Simulation summary

With r2SCAN, we obtain for CaMgCuGe2 (I-4m2) a mean interband ε2 from 800 to 2500 nm of 8.9.